First-principles data

Task: estimate the GGA-PBEsol result for HfTiSi [P-62m, #189].
Answer: DOS near E_F (about ±0.2 eV) 0.520 states/eV per atom, Hill shear modulus 94.39 GPa, E_Hill 234.8 GPa, elastic tensor component C11 281.8 GPa, elastic tensor component C12 80.35 GPa and elastic tensor component C13 111.8 GPa

Task: estimate the r2SCAN+SOC result for ZrNbZn [I4mm, #107] (remark: doubtful).
Answer: DOS near E_F (about ±0.2 eV) 0.962 states/eV per atom and ⟨v_F⟩ 2.976 10⁵ m/s

Q: What does r2SCAN+SOC give for hcp gold?
A: The DOS near E_F (about ±0.2 eV) is 0.296 states/eV per atom.

Task: estimate the HSEsol result for TiWPtAl3 [Amm2, #38].
Answer: DOS near E_F (about ±0.2 eV) 0.207 states/eV per atom

Q: What does r²SCAN give for MgScGa [P6_3/mmc, #194]?
A: The DOS near E_F (about ±0.2 eV) is 0.205 states/eV per atom.

Task: estimate the vdW-DF-cx result for MoTa2VC3 [R3m, #160].
Answer: DOS near E_F (about ±0.2 eV) 0.472 states/eV per atom

Q: What does r2SCAN-L give for NiPtPb2 [P-3m1, #164]?
A: The DOS near E_F (about ±0.2 eV) is 0.507 states/eV per atom and the ⟨v_F⟩ is 7.642 10⁵ m/s.

Q: What does HISS give for BaPdGe3 [I4mm, #107] (-3% uniaxial strain along [110], other dimensions held)?
A: The DOS near E_F (about ±0.2 eV) is 0.295 states/eV per atom, the strain energy E_s is 8.952 meV atom⁻¹ and the axial stress under uniaxial loading (tensile positive) is -4.477 GPa.

Q: What does vdW-DF-cx give for BaScIn2 [P4/mmm] (on the lattice of BaYIn2)?
A: The DOS near E_F (about ±0.2 eV) is 0.831 states/eV per atom and the ⟨v_F⟩ is 3.769 10⁵ m/s.

Q: What does HSE give for TaMoInC [P-6m2, #187]?
A: The DOS near E_F (about ±0.2 eV) is 0.368 states/eV per atom, the Hill shear modulus is 97.87 GPa, the E_Hill is 248.7 GPa, the elastic tensor component C11 is 300.9 GPa, the elastic tensor component C12 is 86.00 GPa and the elastic tensor component C13 is 141.4 GPa.

Q: What does BEEF-vdW give for Sn2PbSi [P3m1, #156]?
A: The DOS near E_F (about ±0.2 eV) is 0.203 states/eV per atom.

Q: What does GGA-PBEsol give for WTiSiGe3 [Cm]?
A: The DOS near E_F (about ±0.2 eV) is 0.324 states/eV per atom, the Hill shear modulus is 128.6 GPa, the E_Hill is 303.9 GPa, the free-carrier plasma energy averaged over all directions is 4.786 eV, the ρ × λ (directional average) is 14.67 10⁻¹⁶ Ω m² and the isotropic Poisson ratio (VRH) is 0.182.

In the lab, unstrained SrFeO3 (cubic perovskite, Pm-3m) shows an ordered moment of 2.7 μB (for Fe, 77 K, stoichiometric, helical order).
Q: What does HSE give for cubic perovskite SrFeO3 [Pm-3m] (-1.5% biaxial strain in the (110) plane)?
A: The DOS near E_F (about ±0.2 eV) is 0.077 states/eV per atom, the spin polarization near E_F is 100 %, the largest local magnetic moment (spin contribution) is 3.603 μB, the strain energy E_s is 5.746 meV atom⁻¹ and the ⟨σ_∥⟩ (tension positive) is -5.572 GPa.

Q: What does r²SCAN give for CrCoPd2 [P4/mmm, #123] (remark: doubtful)?
A: The DOS near E_F (about ±0.2 eV) is 0.921 states/eV per atom, the ⟨v_F⟩ is 3.743 10⁵ m/s and the spin polarization near E_F is 10.36 %.

Q: What does OFR2 give for Sc4SbTe4 [C2/m]?
A: The DOS near E_F (about ±0.2 eV) is 0.362 states/eV per atom.

Q: What does GGA-PBEsol give for Zr6CoIn2 [P-62m, #189]?
A: The DOS near E_F (about ±0.2 eV) is 1.280 states/eV per atom, the Hill shear modulus is 44.64 GPa, the E_Hill is 117.8 GPa, the elastic tensor component C11 is 173.3 GPa, the elastic tensor component C12 is 85.46 GPa and the elastic tensor component C13 is 73.64 GPa.